Computed values

orthorhombic LaScO3 in Pnma, temperature: 300, mass of: La, mass: 70.9 / Boltzmann equation in PET-MAD, on a structure that the potential relaxed and DFT didn't, with La's mass set to 70.9 / mean phonon thermal conductivity at 300 K from ML-potential Boltzmann transport with mass substitution on one element 5.09 W/(m·K) / lattice thermal conductivity along the most conductive direction at 300 K from the Boltzmann transport equation (machine-learned potential, atomic mass of one element changed) 5.63 W/(m·K) / Boltzmann-transport lattice thermal conductivity κ$_l$ along the poorest-conducting direction at 300 K from a machine-learned force field after mass substitution on one element 4.14 W/(m·K) / κ$_L$,max/κ$_L$,min at 300 K with the mass of one element altered (MLIP, BTE) 1.36 / isotopically pure κ$_{lat}$ at 300 K (orientational average, phonon BTE, machine-learned force field, mass substitution on one element) 5.10 W/(m·K) / mean relative phonon linewidth at 300 K (BTE, machine-learning potential, one element's mass changed) 2.1 %
CeRu₃Si₂ in P6/mmm / GGA-PBE / ΔH$_f$ -0.66 eV/atom
cubic perovskite BaRuO$_3$ in Pm$\bar{3}$m / r2SCAN+rVV10 / ΔH$_f$ -2.09 eV/atom
Cu2Mg2Se2S in P3m1 / HSEsol / computed band gap E$_g$ 1.94 eV
Li$_5$BiI$_4$ in P2$_1$/m / r2SCAN+D4 / ΔH$_f$ -1.12 eV/atom
ordered LiIn$_{0.5}$Al$_{0.5}$Sn in P$\bar{4}$m2 / r²SCAN / volume 23.6 A^3/atom
Mn$_2$P in P4/nmm / r2SCAN+rVV10 / ρ 6.20 g/cm3 / E$_{hull}$ (compound itself excluded from the hull) 6 meV atom⁻¹ / E$_{coh}$ 4.07 eV/atom / density of states at the Fermi level 0.44 per eV per atom; vs measured: Mn2P (Fe2P type, P-62m): density = 6.32 g/cm³
anatase HfO$_2$ / r²SCAN / bulk elastic modulus 195 GPa; vs measured: HfO2 (PbCl2 type, Pnma): bulk modulus = 340 GPa
KPd4B4 in I4/m / GGA-PBE / ΔH$_f$ -0.03 eV/atom
FeScSbO$_6$ in P4$_2$nm / GGA-PBE / ρ 5.28 g/cm3 / E$_{hull}$ (compound itself excluded from the hull) -12 meV atom⁻¹ / E$_{coh}$ 5.24 eV/atom
LuYRh4B4 in F222 / r²SCAN / volume 14.1 A^3/atom
KHg$_3$ in P6$_3$/mmc / r²SCAN / ρ 8.89 g/cm3 / E$_{hull}$ (compound itself excluded from the hull) 14 meV atom⁻¹ / E$_{coh}$ 0.81 eV/atom / density of states at the Fermi level 0.44 per eV per atom
Li$_2$NiMnO$_4$ in P1 / GGA-PBE / magnetic moment per atom 0.38 μB per atom
Cs2Si2S5 in I-42m / r2SCAN+rVV10 / volume 30.4 A^3/atom
ZrNi$_4$P$_2$ in P4$_2$/mnm / r²SCAN / ρ 7.64 g/cm3 / E$_{hull}$ (compound itself excluded from the hull) -22 meV atom⁻¹ / E$_{coh}$ 5.29 eV/atom / density of states at the Fermi level 0.82 per eV per atom
Cs$_2$CoO$_3$ in C2/m / r2SCAN+U / largest atomic magnetic moment 2.84 μB / J$_s$ 0.00 T / E(lowest non-FM order) − E(FM) -79 meV per magnetic atom
KRuI$_3$ in P6$_3$/mmc / r2SCAN+rVV10 / magnetic moment per atom 0.00 μB per atom
Rb$_2$NaAu$_3$As$_2$ in R3m / r2SCAN+rVV10 / bulk elastic modulus 30 GPa
TaCo$_8$ in I4/mmm / r²SCAN / magnetic moment per atom 1.32 μB per atom
YbPaOs$_2$ in Fm$\bar{3}$m / r²SCAN / volume 19.5 A^3/atom
AgMn2FeSe4 in I-4 / HSE / computed smallest direct band-gap energy E$_g$,dir 1.57 eV
LiAgIn2Se4 in P2221 / r2SCAN+rVV10 / ΔH$_f$ -0.76 eV/atom
MnFe2GeO6 in R3 / r2SCAN+U / largest atomic magnetic moment 4.11 μB / J$_s$ 0.57 T / E(lowest non-FM order) − E(FM) -117 meV per magnetic atom
Cu$_2$BeZn in P4/mmm / PET-MAD corrected by r2SCAN, by thermodynamic integration / volume change on fusion from a machine-learning potential with DFT corrections 4.4 %